Simulation summary

HoMg [Pm-3m] / r2SCAN meta-GGA / ε2^inter(0.5 eV) 22 / ε2^inter(0.75 eV) 18 / ε2^inter(1 eV) 15 / ε2^inter(1.25 eV) 21 / ε2^inter(1.5 eV) 26 / ε2^inter(2 eV) 18